First-principles data

Calculations on ScTaP2 (R3m) with r²SCAN yield a R(450 nm) of 40 %, a R(550 nm) of 46 %, a R(633 nm) of 50 % and a R(650 nm) of 51 %.
With r²SCAN+rVV10, we obtain for K₂NpGeS₄ (P2/m) an electron effective mass along [010] of 3.0 mₑ.
With r²SCAN+SOC, we obtain for Ra2ZnN2 (I4/mmm) a spin splitting ΔEVB of 0.00 meV, an α (VB spin splitting) of 0.00 eV Å, a conduction-band spin splitting Δc of 0.00 meV and a k-linear conduction-band spin-splitting coefficient of 0.00 eV Å.
Calculations on Ba₄CeRh₃O₁₂ (C2/m) with r²SCAN yield a mean atomic volume of 14.6 Å³ per atom.